Simulation summary

| formula | symmetry | case | method | result | experiment |
|---|---|---|---|---|---|
| LaPr4GaH4 | P-3m1 | - | PBEsol | density ρ 6.01 g cm⁻³; energy relative to the most stable decomposition products 159 meV per atom; N(EF) 0.91 per eV per atom | - |
| trigonal Ti4Si2N7 | P-3m1, trigonal | - | r²SCAN | density ρ 4.43 g cm⁻³; energy relative to the most stable decomposition products 61 meV per atom; E_coh 6.35 eV/atom; N(EF) 0.25 per eV per atom | - |
| body-centered tetragonal zinc(II) oxide | - | - | r²SCAN | density ρ 5.47 g cm⁻³; energy relative to the most stable decomposition products 33 meV per atom; E_coh 3.76 eV/atom | ZnO (P63mc): cohesive energy = 174 kcal/mol, or 3.77 eV per atom (four-coordinate structure); ZnO (zincite, P63mc): density = 5.7 g/cm³ |
| Y9Sn4Se10 | Cm | - | r²SCAN | density ρ 5.63 g cm⁻³; energy relative to the most stable decomposition products 71 meV per atom; E_coh 4.99 eV/atom; N(EF) 0.24 per eV per atom | - |
| wurtzite ammonium fluoride | - | - | optB86b-vdW | density ρ 1.00 g cm⁻³; energy relative to the most stable decomposition products -26 meV per atom | density = 1.009 g/cm³ (solid, 298 K, hexagonal) |
| CaGe2B6 | R3m | - | r²SCAN | density ρ 3.44 g cm⁻³; E_coh 5.37 eV/atom | - |
| monoclinic copper niobium oxide Cu2Nb4O11 | Cc, monoclinic | - | r²SCAN | density ρ 5.30 g cm⁻³; energy relative to the most stable decomposition products 39 meV per atom; E_coh 6.24 eV/atom | - |
| orthorhombic sodium tin boride NaSnB6 | Cmce, orthorhombic | - | r²SCAN | density ρ 4.01 g cm⁻³; E_coh 5.13 eV/atom | - |
| monoclinic MgGaAlSiN4 | Pc, monoclinic | - | r2SCAN+rVV10 | density ρ 3.98 g cm⁻³; energy relative to the most stable decomposition products 5 meV per atom; E_coh 5.38 eV/atom | - |
| tetragonal TaW4Si9P | I4mm, tetragonal | - | r²SCAN | density ρ 9.78 g cm⁻³; E_coh 6.01 eV/atom; N(EF) 0.228 per eV per atom | - |
| hexagonal titanium cadmium nitride Ti2CdN | P63/mmc, hexagonal | - | r²SCAN | density ρ 6.47 g cm⁻³; energy relative to the most stable decomposition products -18 meV per atom; E_coh 4.91 eV/atom; N(EF) 0.48 per eV per atom | - |
| tetragonal calcium palladium germanide Ca2Pd2Ge | P4/mbm, tetragonal | - | r²SCAN | density ρ 5.79 g cm⁻³; energy relative to the most stable decomposition products 196 meV per atom; E_coh 3.87 eV/atom; N(EF) 0.62 per eV per atom | - |
| tetragonal BaMg6Si2As2 | I4/mmm, tetragonal | - | r²SCAN | density ρ 3.16 g cm⁻³; energy relative to the most stable decomposition products 22 meV per atom; E_coh 3.10 eV/atom | - |
| ScIrSe3 | P21/c | no spin | r²SCAN | density ρ 7.60 g cm⁻³; E_coh 4.75 eV/atom | - |
| trigonal sodium nickel silicide Na6NiSi2 | P-3m1, trigonal | - | r²SCAN | density ρ 1.57 g cm⁻³; energy relative to the most stable decomposition products 13 meV per atom; E_coh 2.38 eV/atom; N(EF) 0.39 per eV per atom | - |
| monoclinic barium iodate (Ba(IO3)2) | Cc, monoclinic | - | r2SCAN+rVV10 | density ρ 5.03 g cm⁻³; energy relative to the most stable decomposition products 27 meV per atom; E_coh 3.64 eV/atom | Ba(IO3)2 (C2/c): density = 5.23 g/cm³ (293 K) |
| trigonal GeTa2SbS4 | P-3m1, trigonal | - | vdW-DF3-opt2 | density ρ 7.06 g cm⁻³; energy relative to the most stable decomposition products 62 meV per atom; N(EF) 0.25 per eV per atom | - |
| HfMo3O8 | P63mc | - | r²SCAN | density ρ 6.84 g cm⁻³; energy relative to the most stable decomposition products 115 meV per atom; E_coh 6.25 eV/atom | - |
| monoclinic BPON2 | P21, monoclinic | - | r²SCAN | density ρ 3.12 g cm⁻³; E_coh 5.72 eV/atom | - |
| Mg2ReNi6H9 | P-31m | - | r²SCAN | density ρ 7.60 g cm⁻³; energy relative to the most stable decomposition products 176 meV per atom; E_coh 3.30 eV/atom; N(EF) 0.37 per eV per atom | - |
| monoclinic Bi4Sc2In6Ga4O21 | Cm, monoclinic | - | r²SCAN | density ρ 7.13 g cm⁻³; energy relative to the most stable decomposition products 96 meV per atom | - |
| hexagonal Ba3Ti3O6(BO3)2 | P-62m, hexagonal | - | r2SCAN+rVV10 | density ρ 5.04 g cm⁻³; energy relative to the most stable decomposition products 22 meV per atom; E_coh 6.69 eV/atom | - |
| monoclinic mercury zinc selenide HgZn2Se3 | Cc, monoclinic | - | r²SCAN | density ρ 6.35 g cm⁻³; energy relative to the most stable decomposition products 11 meV per atom; E_coh 2.48 eV/atom | - |
| tuite (TCP) | - | - | r²SCAN | density ρ 3.48 g cm⁻³; energy relative to the most stable decomposition products 15 meV per atom; E_coh 5.87 eV/atom | density = 3.452 g/cm³ (γ (tuite structure), synthetic, X-ray density, powder X-ray diffraction); Ca3(PO4)2 (phase not stated): cohesive energy = 5.8024 eV per atom (298 K, standard enthalpy of atomisation) |
| monoclinic lithium calcium nitride LiCaN | P21/c, monoclinic | - | r²SCAN | density ρ 2.41 g cm⁻³; energy relative to the most stable decomposition products 31 meV per atom; E_coh 3.56 eV/atom | - |
| tetragonal strontium vanadium molybdenum oxide Sr3V2MoO9 | P4/mmm, tetragonal | - | r²SCAN | density ρ 5.68 g cm⁻³; energy relative to the most stable decomposition products 15 meV per atom; E_coh 5.98 eV/atom; N(EF) 0.27 per eV per atom | - |
| orthorhombic Rb4CuCdSnAs | Pmma, orthorhombic | - | r²SCAN | density ρ 4.00 g cm⁻³; energy relative to the most stable decomposition products 32 meV per atom; E_coh 2.08 eV/atom | - |
| tetragonal Rb2NaCaBiSe | P4/nmm, tetragonal | - | r2SCAN+rVV10 | density ρ 3.97 g cm⁻³; energy relative to the most stable decomposition products 44 meV per atom; E_coh 2.78 eV/atom | - |
| lanthanum dititanate pyrochlore | - | - | r²SCAN | density ρ 5.69 g cm⁻³; E_coh 6.95 eV/atom | La2Ti2O7 (P21): density = 5.6 g/cm³ |
| monoclinic yttrium tantalum nitride Y4TaN5 | C2/m, monoclinic | - | r²SCAN | density ρ 7.47 g cm⁻³; energy relative to the most stable decomposition products 47 meV per atom; E_coh 6.62 eV/atom; N(EF) 0.20 per eV per atom | - |
| rhombohedral diindium triselenide (In2Se3) | R3m, rhombohedral | - | r²SCAN | density ρ 5.47 g cm⁻³; energy relative to the most stable decomposition products -20 meV per atom; E_coh 3.16 eV/atom | In2Se3 (phase not stated): density = 5.67 g/cm³ (300 K), cohesive energy = 3.05 eV per atom (heats of formation) |
| tetragonal Hg2SbF6 | I4/mmm, tetragonal | - | r2SCAN+rVV10 | density ρ 6.37 g cm⁻³; energy relative to the most stable decomposition products 205 meV per atom; E_coh 2.90 eV/atom; N(EF) 0.21 per eV per atom | - |